Calculated properties

I4/mmm Sr2ZnN2(001)/I-43m Ca4Al6O13(100) by r2SCAN+rVV10 -> work of separation 1.52 J/m2, minimum atom–atom distance between film and substrate 1.81 Å, interface dipole -0.06 eV